a hydrogen-like model (on r2SCAN's band mass) predicts that a Na interstitial defect (Na(i)) in Cu2CdSnSe2S2 [C2] (remark: a hydrogen-like estimate) has a defect's donor level, below the conduction-band bottom of 0.01 eV and a defect's deepest level, from the nearer band edge of 0.01 eV.

r2SCAN, against HSE06's band edges predicts that Mo incorporated on the Ta sublattice (Mo(Ta)) in Zn4Ta2O9 [P-3c1] has a defect's donor level, below the conduction-band bottom of 1.58 eV, a defect's acceptor level, above the valence-band top of 3.58 eV and a defect's deepest level, from the nearer band edge of 1.58 eV.